Calculated properties

[HSE06] BiRu₂BaP in I4mm: C33 = 61.03 GPa, C44 = 31.28 GPa, Poisson's ratio νH in the Hill approximation = 0.298, isotropic aggregate VP = 3.655 km/s, transverse sound velocity vt of the polycrystalline aggregate = 1.961 km/s, Debye temperature from elastic constants = 229.6 K
[LDA] Tl₄Ga₃InSe₈ in P3m1, +1% (0001) biaxial strain: calculated energy gap = 0.0 eV
[r2SCAN] RuV₇ in I4/mmm, ε_[001] = -3%, uniaxial: DOS near EF (about ±0.2 eV) = 1.008 states/eV per atom, ΔE vs. the undeformed cell = 8.586 meV atom⁻¹, tension-positive uniaxial stress = -7.117 GPa
[M06-SX] Mg3STe2 in P3m1: calculated energy gap = 2.6 eV
[LDA] Pt7Ge2Si2 in P3m1: calculated energy gap = 0.0 eV
[r2SCAN] La₄SiGe₃ in Cm: incompressibility = 67 GPa
[WC] Co₄ZnMgS₈ in F4̄3m, -2% (111) biaxial strain: calculated energy gap = 0.5 eV
[HSE06] Ti₃Te₂Se in R32: calculated energy gap = 0.0 eV
[PBEsol] V₂BiGaO₈ in P1̄: formation energy per atom = -2.0 eV/atom
[WC] Al₂CuCo in I4/mmm, ε_[110] = -2%, uniaxial: DOS near EF (about ±0.2 eV) = 0.475 states/eV per atom
[PET-MAD-S 1.6 (machine-learned potential)] Zn₅SnSe₂Te₄ in P3m1: lowest zone-center optical phonon frequency (negative if imaginary) = 24.35 cm^-1
[r2SCAN+D3(BJ)] CO2 in R-3c, at 3 GPa: lowest zone-center optical phonon frequency (negative if imaginary) = 50.91 cm^-1
[LDA] Au2TiF6 in P-31m: formation energy per atom = -2.2 eV/atom
[BEEF-vdW] C6H12Cl2HgN4Te3 in P-1 (remark: doubtful: it includes the strain energy of another functional's geometry): formation energy per atom = 0.0 eV/atom
[PBEsol] SrCu2GeSb2 in P-3m1: DOS near EF (about ±0.2 eV) = 0.139 states/eV per atom
[MS-B86bl] Ga₄In₃PtSr₂ in P4̄m2 (remark: doubtful): DOS near EF (about ±0.2 eV) = 0.334 states/eV per atom